Simulation summary

monoclinic tantalum manganese sulfide TaMn2S6 (C2/m, no. 12), neutral vacancy on the sulfur sublattice (next to 3 Mn), 27-atom cell by r²SCAN+rVV10 → N(E) within ~0.4 eV of E_F 0.339 states/eV per atom, spin polarization near the Fermi level -18.07 %, total magnetization of the cell 19.52 Bohr magnetons, highest spin magnetic moment among all atomic sites 3.555 Bohr magnetons
orthorhombic intermetallic Ta2NbWRu2 (Cmmm, no. 65), neutral antisite niobium on the ruthenium sublattice, 24-atom cell by rMS-RPBEl → N(E) within ~0.4 eV of E_F 0.518 states/eV per atom
monoclinic niobium titanium oxide NbTi5O12 (C2/m, no. 12), neutral vacancy on the titanium sublattice (site 2 of 3), 36-atom cell by HISS → N(E) within ~0.4 eV of E_F 0.243 states/eV per atom
L12 NbRu3, zirconium substituting for niobium, 11.1% Zr by r²SCAN → N(E) within ~0.4 eV of E_F 1.080 states/eV per atom
monoclinic Ba4PoI4 (C2/m, no. 12) by mBEEF → N(E) within ~0.4 eV of E_F 0.452 states/eV per atom
monoclinic hafnium cobalt germanide Hf3Co4Ge4 (C2/m, no. 12) by SG4 → N(E) within ~0.4 eV of E_F 0.693 states/eV per atom
RuIr3 (Pm-3m) by r²SCAN → N(E) within ~0.4 eV of E_F 0.858 states/eV per atom
cubic chromium carbide Cr23C6 (Fm-3m, no. 225), molybdenum substituting for chromium (3-fold site), 1 in 23 by LDA → N(E) within ~0.4 eV of E_F 0.863 states/eV per atom